Simulation summary

r²SCAN gives one B atom captured by the Ta monovacancy in Ta₂AlC (No. 194) (B adjacent to 2 Al and 4 Ta, one Al_Ta antisite formed by Al vacating its own site) a B LVM energy (lowest of 3 modes, fixed host) of 28 meV, a second-lowest of the three local vibrational mode energies of B (host atoms fixed) of 39 meV and a ħω_max of the three B modes (fixed host) of 40 meV.
r²SCAN gives the Bᵢ defect in Hf (No. 194) (most favorable position, B 6-fold coordinated by Hf) a B LVM energy (lowest of 3 modes, fixed host) of 71 meV, a second-lowest of the three local vibrational mode energies of B (host atoms fixed) of 71 meV and a ħω_max of the three B modes (fixed host) of 74 meV.